Computed values

r²SCAN+rVV10 run on (101) surface of α-cristobalite SiO₂ with 4.9 Q³ silanols/nm², band of the skeletal bend at CH bonded to two C and O (mixed with the skeletal bend at Al bonded to C and three O; rock of CH3 bonded to C; one mode per cell) at the reacting site after the step O-SiMe3* + AlMe2(OiPr) → O-AlMe(OiPr)* + SiMe4 (earlier: SiMe3(NMe2) binds at O-H and loses NMe2 as HNMe2), in-plane cell area of 1.6 nm² (remark: such values missed their lab check in r2SCAN+rVV10; the product may have lower forms) finished: harmonic frequency ω = 439 1/cm, harmonic frequency with H replaced by D = 397 1/cm
rev-vdW-DF2 run on hydroxyl-covered (0001) face of alpha-Al₂O₃ with 15.3 bridged OH groups/nm², band of the bend of OH bonded to two Al (mixed with the Si-O stretch of O bonded to two Al and Si; the 2nd highest in wavenumber of 3 such; one mode per cell) at the reacting site before the step O-SiMe3* + AlMe3 → O-AlMe2* + SiMe4 (earlier: SiMe3(NMe2) binds at O-H and loses NMe2 as HNMe2), in-plane cell area of 1.4 nm² (remark: such values missed their lab check in r2SCAN+rVV10) finished: harmonic frequency ω = 876 1/cm
r²SCAN+rVV10 run on a-InGaZnO₄ surface at a coverage of 6.9 OH/nm², loss peak (mostly the O-H stretch of weakly hydrogen-bonded OH bonded to Ga) in the infrared difference spectrum (after less before, reacting groups only, field normal to the surface, 20 cm-1 line width) of the step O-H* + O-AlMe2* → (O)2AlMe* + CH4 (earlier: AlMe3 monomer binds at O-H and loses Me as CH4), in-plane cell area of 1.2 nm² (remark: such values missed their lab check in r2SCAN+rVV10; one small patch, and a learned potential made the glass; noisy force constants; the product may have lower forms) finished: harmonic frequency ω = 3763 1/cm
PBEsol run on hydroxylated monoclinic HfO2(-111), with 2.3 terminal OH and 2.3 bridging OH per nm², band of the Hf-O stretch of OH bonded to two Hf (one mode per cell) at the reacting site before the step O-H* + O-MoO2Cl* → (O)2MoO2* + HCl (earlier: MoO2Cl2 binds at O-H and loses Cl as HCl), 1.3 nm² cell (remark: such values missed their lab check in r2SCAN+rVV10; other bonds also changed, which the equation doesn't show; less sure, as it couples to atoms that were held) finished: harmonic frequency ω = 505 1/cm
rev-vdW-DF2 run on uncovered (110) face of molybdenum, band of the C-C stretch of CH bonded to two C and Co (mixed with the bend of CH bonded to two C and Co; the higher in wavenumber of 2 such; 2 modes per cell) at the reacting site after the step CoCp(CO)2 → Co(C5H5)(CO)* + CO*, in-plane cell area of 1.1 nm² (remark: such values missed their lab check in r2SCAN+rVV10; the product may have lower forms) finished: intensity-weighted harmonic frequency ΣI_iω_i/ΣI_i = 1328 1/cm
r2SCAN run on hexagonal lanthanum sesquioxide, nitrogen at the oxygen position paired with a lanthanum vacancy defect, charge +1, at a 4-fold site of O, C1 symmetry, local vibrational mode: the 2nd highest of 3, an asymmetric O-N-O stretch (remark: its lab check passed, but had no case like this) finished: harmonic frequency ω = 827 1/cm, harmonic vibrational frequency with the defect's ¹⁴N replaced by ¹⁵N = 811 1/cm
HSE06 at r²SCAN's lattice run on beta-gallium sesquioxide, aluminum at the gallium position paired with silicon at the gallium position, charge +1, at a 6-fold site of Ga and a 4-fold site of Ga, Cs symmetry, local vibrational mode: the highest of 4, mainly a stretch of O-Si (remark: its lab check passed, but had no case like this) finished: harmonic frequency ω = 903 1/cm
PBEsol run on bare Al(111), band of the antisymmetric Al-O stretch of O bonded to three Al (the lower in wavenumber of 2 such; one mode per cell) at the reacting site after the step MoO2Cl2 → MoOCl2* + O*, 1.1 nm² cell (remark: such values missed their lab check in r2SCAN+rVV10; the product may have lower forms) finished: harmonic frequency ω = 526 1/cm
HSE06 at r²SCAN's lattice run on wurtzite aluminium nitride in P6₃mc, boron at the aluminum position paired with yttrium at the aluminum position, charge 0, Cs symmetry, local vibrational mode: the highest of 3, mainly a stretch of N-B finished: harmonic frequency ω = 1083 1/cm
rev-vdW-DF2 run on Ru(0001), with a quarter layer of O in hcp hollows (2×2), band of the antisymmetric C-H stretch of CH3 bonded to C (2 modes per cell) at the reacting site after the step Pt(MeCp)Me3 → Pt(MeCp)Me2* + Me*, in-plane cell area of 1.0 nm² (remark: such values missed their lab check in r2SCAN+rVV10; the product may have lower forms) finished: intensity-weighted harmonic frequency ΣI_iω_i/ΣI_i = 3018 1/cm
HSE06 at r²SCAN's lattice run on zincblende gallium monoarsenide, silicon at the gallium position paired with a gallium vacancy defect, charge 0, Cs symmetry, local vibrational mode: the highest of 3 (remark: the ground state's spin is unsure) finished: harmonic vibrational frequency (64-site supercell, single k-point) = 383 1/cm
r²SCAN+rVV10 run on β-Si3N4(0001) with 6.0 NH2 and 6.0 NH per nm², band of the wag of NH2 bonded to Hf and Si (mixed with the twist of NH2 bonded to Hf and Si; the higher in wavenumber of 2 such; one mode per cell) at the reacting site before the step N-HfCl2(NH2)* + NH3 → N-HfCl(NH2)2* + HCl (earlier: HfCl4 binds at N-H and loses Cl as HCl, then NH3 replaces the grafted group's Cl with NH2, releasing HCl), 1.5 nm² cell (remark: such values missed their lab check in r2SCAN+rVV10) finished: harmonic frequency ω = 1017 1/cm
PBEsol run on OH/H-terminated Si(100)-(2×1) (one of each per dimer, all OH on the same side of the dimer row), band of the Si-H stretch of SiH bonded to three Si (2 modes per cell) at the reacting site before the step O-H* + O-MoO2Cl* → (O)2MoO2* + HCl (earlier: MoO2Cl2 binds at O-H and loses Cl as HCl), in-plane cell area of 1.2 nm² (remark: another conformer than in r2SCAN+rVV10) finished: intensity-weighted harmonic frequency ΣI_iω_i/ΣI_i = 2098 1/cm
r2SCAN run on 4H-carborundum, carbon-on-silicon antisite defect paired with vanadium at the silicon position, 4H polytype, charge 0, C1 symmetry, local vibrational mode: the 6th highest of 6, mostly of atoms other than the defect's C, in a phonon gap (remark: its lab check passed, but had no case like this) finished: harmonic frequency ω = 678 1/cm, vibrational frequency in the harmonic approximation with the defect's C labelled as ¹³C rather than ¹²C = 677 1/cm
HSE06 at r²SCAN's lattice run on cubic yttrium sesquioxide, nitrogen at the oxygen position paired with silicon at the yttrium position, charge 0, C1 symmetry, local vibrational mode: the highest of 4, mainly a stretch of Si-N (remark: its lab check passed, but had no case like this) finished: harmonic frequency ω = 797 1/cm
RPBE at r²SCAN's lattice run on α-gallium mononitride, boron at the gallium position paired with beryllium at the gallium position, charge 0, Cs symmetry, local vibrational mode: the 2nd highest of 11, shared by the defect's Be and B finished: harmonic frequency ω = 794 1/cm